Computed values

* MgPtPdGe(110) surface [No. 216], 4.4 Å film: DFT (r2SCAN) N(E) within ~0.2 eV of EF 0.563 states/eV per atom
* Mg2HfPt3 [No. 164]: DFT (r2SCAN) unit-cell parameter a 4.559 Å, cell length c 11.09 Å, ρ 13.51 g/cc, average nearest-neighbor distance ⟨dNN⟩ 2.740 Å, minimum interatomic distance 2.695 Å